Calculated properties

When a neutral Pt-on-Mg antisite (Pt<sub>Mg</sub>) (site 1 of 2) in tetragonal Mg<sub>3</sub>Pt<sub>12</sub>Ge (P4/mmm) (32-atom host supercell, chemical potentials taken from the elemental phases) is calculated with PET-MAD-S 1.6 (machine-learned potential), the formation energy is 2.37 eV. We ran r²SCAN on a neutral vacant Mg site (Va<sub>Mg</sub>) in cubic MgScNi<sub>4</sub> (F-43m) (24-atom host supercell, chemical potentials taken from the elemental phases) and found that its formation energy is 1.87 eV. When a neutral vacant Se site (Va<sub>Se</sub>) in hexagonal Cd<sub>3</sub>S<sub>2</sub>Se (P6<sub>3</sub>mc) (36-atom host supercell, chemical potentials taken from the elemental phases) is calculated with PBEsol+D3(BJ) (remark: doubtful: it includes the strain energy of another functional's geometry), the formation energy is 3.19 eV. We ran optPBE-vdW on a neutral native N interstitial (N<sub>i</sub>) in orthorhombic La<sub>2</sub>NTe (Cccm) (32-atom host supercell, chemical potentials taken from the elemental phases) (remark: doubtful: it includes the strain energy of another functional's geometry) and found that its formation energy is -2.81 eV. We ran PET-MAD-S 1.6 (machine-learned potential) on a neutral vacant Sr site (Va<sub>Sr</sub>) in tetragonal SrAuZnSi<sub>2</sub> (I-4m2) (25-atom host supercell, chemical potentials taken from the elemental phases) and found that its formation energy is 3.44 eV. We ran HSE on a neutral Au-on-Ag antisite (next to 3 Ag, 6 Au and 3 In) in Au5Ag4In3 (Cm) (36-atom cell, from the pure elements) (remark: doubtful: it includes the strain energy of another functional's geometry) and found that its formation energy is -0.03 eV. We ran HSE on a neutral vacant Se site (Va<sub>Se</sub>) (site 2 of 4) in orthorhombic Mo<sub>3</sub>VSe<sub>8</sub> (Pmm2) (24-atom host supercell, chemical potentials taken from the elemental phases) (remark: doubtful: it includes the strain energy of another functional's geometry) and found that its formation energy is 2.34 eV. We ran MACE-MPA-0+D3(BJ) (machine-learned potential) on a neutral Te vacancy (site 2 of 2) in Mo4SSe5Te2 (P3m1) (36-atom cell, from the pure elements) and found that its formation energy is 1.71 eV. When a neutral native Zn interstitial (Zn<sub>i</sub>) in monoclinic SrZnB<sub>2</sub>O<sub>5</sub> (C2) (27-atom host supercell, chemical potentials taken from the elemental phases) is calculated with r²SCAN, the formation energy is 2.44 eV. When a neutral vacant As site (Va<sub>As</sub>) in orthorhombic SrAs (Immm) (32-atom supercell, Sr-rich conditions) is calculated with TPSS (remark: doubtful: it includes the strain energy of another functional's geometry), the formation energy is -0.46 eV. When a neutral Au vacancy (site 1 of 5) in Sr4Au5Ge3 (Cm) (36-atom cell, from the pure elements) is calculated with MACE-MPA-0 (machine-learned potential), the formation energy is 1.17 eV. When a neutral vacant Sn site (Va<sub>Sn</sub>) in orthorhombic Zr<sub>5</sub>Zn<sub>2</sub>Sn (Fmmm) (32-atom host supercell, chemical potentials taken from the elemental phases) is calculated with GGA-PBEsol, the formation energy is 4.04 eV. We ran LDA on a neutral Te vacancy (site 1 of 3) in W3MoS5Te3 (P3m1) (36-atom cell, from the pure elements) (remark: doubtful: it includes the strain energy of another functional's geometry) and found that its formation energy is 2.21 eV. We ran rev-vdW-DF2 on neutral H at an interstitial site (H<sub>i</sub>) in tetragonal RhPt<sub>2</sub> (I4/mmm) (27-atom supercell, Pt-rich conditions) (remark: doubtful: it includes the strain energy of another functional's geometry) and found that its formation energy is 0.73 eV. We ran optB86b-vdW on a neutral Fe-on-Ir antisite (Fe<sub>Ir</sub>) in tetragonal Fe<sub>7</sub>Ir (I4/mmm) (32-atom supercell, Fe-rich conditions) (remark: doubtful: it includes the strain energy of another functional's geometry) and found that its formation energy is -0.13 eV. We ran HSE on neutral Cu at an interstitial site (Cu<sub>i</sub>) in monoclinic VSbO<sub>5</sub> (C2/c) (28-atom host supercell, chemical potentials taken from the elemental phases) (remark: doubtful: it includes the strain energy of another functional's geometry) and found that its formation energy is 0.83 eV. When a neutral Ag-on-Cu antisite (Ag<sub>Cu</sub>) (14-fold site) in orthorhombic Ag<sub>2</sub>Cu<sub>3</sub>Al<sub>8</sub> (Cmmm) (26-atom host supercell, chemical potentials taken from the elemental phases) is calculated with WC (remark: doubtful: it includes the strain energy of another functional's geometry), the formation energy is 0.63 eV. We ran LDA on a neutral Zr-on-Sn antisite (Zr<sub>Sn</sub>) (site 1 of 4) in hexagonal ZrMn<sub>6</sub>AlSn<sub>5</sub> (P-6m2) (39-atom host supercell, chemical potentials taken from the elemental phases) (remark: doubtful: it includes the strain energy of another functional's geometry) and found that its formation energy is -0.09 eV. We ran HSE on a neutral Sn-on-Ge antisite (site 1 of 2) in Sn3Ge2Si3 (Pmm2) (32-atom cell, from the pure elements) (remark: doubtful: it includes the strain energy of another functional's geometry) and found that its formation energy is 0.03 eV. When a neutral vacant In site (Va<sub>In</sub>) (site 3 of 4) in triclinic In<sub>4</sub>Ga<sub>2</sub>As<sub>3</sub>Sb<sub>3</sub> (P1) (36-atom host supercell, chemical potentials taken from the elemental phases) is calculated with r²SCAN+D3(BJ)+SOC (remark: doubtful: it includes the strain energy of another functional's geometry), the formation energy is 3.30 eV. When a neutral Ti-on-Hf antisite in HfWTi3C5 (R3m) (40-atom cell, from the pure elements) is calculated with PET-OMAD-S (machine-learned potential), the formation energy is -0.05 eV. We ran PET-MAD-S 1.6 (machine-learned potential) on a neutral vacant Si site (Va<sub>Si</sub>) (site 3 of 3) in orthorhombic ScNiSi<sub>3</sub> (Cmmm) (50-atom host supercell, chemical potentials taken from the elemental phases) and found that its formation energy is 1.76 eV. We ran GGA-PBEsol on a neutral vacant Cl site (Va<sub>Cl</sub>) (site 1 of 2) in orthorhombic potassium calcium chloride (Cmcm) (30-atom host supercell, chemical potentials taken from the elemental phases) and found that its formation energy is 4.54 eV. We ran PET-OMAD-S (machine-learned potential) on a neutral vacant Ba site (Va<sub>Ba</sub>) (next to 4 Cu and 12 Ga) in tetragonal Ba<sub>2</sub>CuGa<sub>7</sub> (P4mm) (30-atom host supercell, chemical potentials taken from the elemental phases) and found that its formation energy is 3.11 eV. We ran rev-vdW-DF2 on a neutral Ta vacancy in TaSe2H (R3m) (28-atom cell, from the pure elements) (remark: doubtful) and found that its formation energy is 7.25 eV. When neutral H at an interstitial site (H<sub>i</sub>) in cubic LaScGa<sub>2</sub> (Fm-3m) (32-atom host supercell, chemical potentials taken from the elemental phases) is calculated with GGA-PBEsol (remark: doubtful), the formation energy is -0.05 eV. We ran GGA-PBEsol on a neutral vacant Pd site (Va<sub>Pd</sub>) (site 3 of 5) in tetragonal Sc<sub>3</sub>NbPd<sub>12</sub> (P4/mmm) (32-atom host supercell, chemical potentials taken from the elemental phases) and found that its formation energy is 2.14 eV. We ran GGA-PBEsol on a neutral vacant Ag site (Va<sub>Ag</sub>) (site 1 of 3) in monoclinic MgPd<sub>6</sub>Ag<sub>5</sub> (C2/m) (36-atom host supercell, chemical potentials taken from the elemental phases) and found that its formation energy is 1.60 eV. We ran r²SCAN on a neutral vacant In site (Va<sub>In</sub>) (site 4 of 4) in triclinic In<sub>4</sub>Ga<sub>2</sub>P<sub>3</sub>Sb<sub>3</sub> (P1) (36-atom host supercell, chemical potentials taken from the elemental phases) and found that its formation energy is 1.84 eV. We ran OFR2 on a neutral Se-on-W antisite (Se<sub>W</sub>) (site 1 of 3) in trigonal W<sub>3</sub>MoSeTe<sub>7</sub> (P3m1) (36-atom host supercell, chemical potentials taken from the elemental phases) (remark: doubtful: it includes the strain energy of another functional's geometry) and found that its formation energy is 2.81 eV. When a neutral Br vacancy (next to 1 Cd and 2 Sn) in Cd2SnBr6 (C2/m) (36-atom cell, from the pure elements) is calculated with LDA (remark: doubtful: it includes the strain energy of another functional's geometry), the formation energy is 3.23 eV. When a neutral native Y interstitial (Y<sub>i</sub>) in tetragonal CaLa<sub>9</sub>Y<sub>2</sub> (P4/mmm) (24-atom host supercell, chemical potentials taken from the elemental phases) is calculated with HSE (remark: doubtful: it includes the strain energy of another functional's geometry), the formation energy is 1.32 eV.